Crystal, Theory, Remark, Result
largely disordered Tl3Ni on amorphous ZrO2, r²SCAN, a learned potential made the glass, work function of the parted electrode 3.554 eV; unrelaxed work of separation 0.398 J/m²
"amorphous HfSiO4–largely disordered PtTi interface, with 4.5 O/nm² at the interface", r²SCAN, a learned potential made the glass, work function of the parted electrode 4.288 eV
"amorphous Al2O3–crystalline Ir3Tc interface, with 2 O/nm² at the interface", r²SCAN, a learned potential made the glass, work function of the parted electrode 5.688 eV; unrelaxed work of separation 1.549 J/m²
amorphous ZrO2–Ir3Co interface, r²SCAN, a learned potential made the glass, work function of the parted electrode 5.041 eV; unrelaxed work of separation 2.047 J/m²
crystalline HfTiN2 on amorphous HfSiO4 with 4.5 O/nm² between them, r²SCAN, a learned potential made the glass, work function of the parted electrode 5.338 eV
"amorphous ZrO2–crystalline Ti3NbC4 interface, with 2 O/nm² at the interface", r²SCAN, a learned potential made the glass, work function of the parted electrode 4.750 eV; unrelaxed work of separation 3.851 J/m²
crystalline TaW on amorphous Al2O3 with 4.5 O/nm² between them, r²SCAN, a learned potential made the glass, work function of the parted electrode 4.949 eV; unrelaxed work of separation 1.850 J/m²
Zr3Mn on amorphous HfSiO4, r²SCAN, a learned potential made the glass, work function of the parted electrode 3.217 eV; unrelaxed work of separation 2.403 J/m²
amorphous Al2O3–crystalline WC interface, r²SCAN, a learned potential made the glass, work function of the parted electrode 4.216 eV; unrelaxed work of separation 1.093 J/m²
amorphous HfO2–Cr3Mg interface, r²SCAN, a learned potential made the glass, work function of the parted electrode 3.381 eV; unrelaxed work of separation 1.898 J/m²
"amorphous HfO2–crystalline Mo3WC4 interface, with 7 O/nm² at the interface", r²SCAN, a learned potential made the glass, work function of the parted electrode 5.843 eV
"amorphous ZrO2–crystalline HfN interface, with 2 O/nm² at the interface", r²SCAN, a learned potential made the glass, work function of the parted electrode 4.851 eV; unrelaxed work of separation 4.882 J/m²
"amorphous Al2O3–largely disordered AlY interface, with 4.5 O/nm² at the interface", r²SCAN, a learned potential made the glass, work function of the parted electrode 3.145 eV
"amorphous HfO2–crystalline HfZr interface, with 2 O/nm² at the interface", r²SCAN, a learned potential made the glass, work function of the parted electrode 3.891 eV; unrelaxed work of separation 3.884 J/m²
crystalline Ag on amorphous ZrO2, r²SCAN, a learned potential made the glass, work function of the parted electrode 4.498 eV; unrelaxed work of separation 0.423 J/m²
"amorphous HfO2–crystalline Ti3NbC4 interface, with 2 O/nm² at the interface", r²SCAN, a learned potential made the glass, work function of the parted electrode 4.718 eV; unrelaxed work of separation 3.304 J/m²